Computed values

Compound & Symmetry & Case & Functional & Remark & Electron affinity [eV] & experimental value \\
\hline
orthorhombic ZnGeN2 & Pna21, No. 33 & (100) slab, 10.9 Å thin film & GGA-PBEsol & - & 4.42 & - \\
CdF2 & - & (111) film, about 10 Å thick & HSE06@PBE & - & 4.85 & - \\
Si2GeP3 & - & ultrathin sheet & LDA & doubtful: the result may have an error that comes from the set-up or the analysis & 4.29 & - \\
Sb3GaSe4Te2 & - & ultrathin sheet & GGA-PBE & doubtful & 4.60 & - \\
InGaNAs & R3m & (11-20) surface, 3.7 Å film & GGA-PBE & doubtful: the cell's symmetry or starting geometry may have kept it from a lower structure & 3.96 & - \\
Ba2LaTaO6 & C2/m & (010) surface, 9.1 Å film & GGA-PBEsol & - & 2.89 & - \\
InGaAlP3 & Imm2, No. 44 & (010) slab, 5.9 Å thin film & r²SCAN & - & 4.84 & - \\
Y3In2N5 & R-3m & (11-20) surface, 5.2 Å film & GGA-PBE & - & 3.45 & - \\
monoclinic HfO2 & - & (010) slab, 5.2 Å thin film & SCAN & - & 1.73 & HfO2 (phase not stated): electron affinity 2.5 eV \\
tetragonal gamma-LiAlO2 & - & (001) slab, 11.0 Å thin film & RPBE & - & 2.20 & - \\
wurtzite MgTe & P63mc & (10-10) surface, 12.0 Å film & GGA-PBE & - & 3.40 & - \\
SnSi3 & Fmm2 & (010) surface, 19.3 Å film, hydrogen-capped & r²SCAN & - & 3.80 & - \\
In5P2As3 & R3m, No. 160 & (11-20) slab, 4.3 Å thin film & r²SCAN & - & 3.50 & - \\
Ga3AsSb2 & P3m1, No. 156 & (11-20) slab, 6.4 Å thin film & GGA-PBEsol & - & 4.47 & - \\
half-Heusler YAuSn & F-43m & (110) surface, 4.7 Å film & HSE06@PBE & - & 3.18 & - \\
GeSi5 & I-4m2, No. 119 & (100) slab, film thickness: 5.8 Å, termination: H & GGA-PBEsol & - & 3.40 & - \\
t-BaSnF4 & - & ultrathin sheet, 2 layers thick & r2SCAN+D3(BJ) & - & 2.12 & - \\
Sn3Ge & P3m1, No. 156 & (11-20) slab, film thickness: 6.8 Å, termination: H & GGA-PBE & - & 3.81 & - \\
Ge2Si3 & C2/m & (001) surface, 16.0 Å film, hydrogen-capped & HSE06@PBE & - & 3.48 & - \\
MgAl2H8 & - & neutral missing aluminum atom in a sheet, periodic cell with 44 atoms & GGA-PBE & doubtful & 4.38 & - \\
CsCl & Pm-3m, No. 221 & (110) slab, 16.8 Å thin film & GGA-PBE & - & 0.86 & - \\
NaSbTe2 & P3m1 & (11-20) surface, 13.0 Å film & GGA-PBEsol & doubtful: the cells may differ in a second way, such as a distortion that only some of them made, so their differences needn't come from the stated change & 4.38 & - \\
YScInN3 & - & (010) film, about 7 Å thick (on the ordered crystal's own axes) & LDA & - & 3.23 & - \\
rhombohedral LiNbO3 & R3c, No. 161 & (11-20) slab, 5.1 Å thin film & GGA-PBEsol & - & 2.78 & LiNbO3 (R3c): electron affinity 1.5 eV \\